When the band of the bend of OH bonded to Si (mixed with the Si-O stretch of OH bonded to Si; motion of the slab's own bonds; the 3rd highest in wavenumber of 3 such; one mode per cell) at the reacting site before the step (O)2Hf(NEtMe)2* + H2O → (O)2Hf(NEtMe)(OH)* + HNEtMe (earlier: Hf(NEtMe)4 binds at O-H and loses NEtMe as HNEtMe, then the grafted group loses NEtMe as HNEtMe to another O-H) on amorphous SiO2 with 4.1 OH per nm² (1.5 nm² cell) is calculated with DFT-PBEsol (remark: not checked against measurements; one small patch, and a learned potential made the glass; less sure, as it couples to atoms that were held), the out-of-plane IR intensity per cell is 0.2 km/mol.